First-principles data

r2SCAN+rVV10 predicts that Ba₂Sr(O₂)₃ (Immm) has a net magnetization of 0.00 μ_B/atom.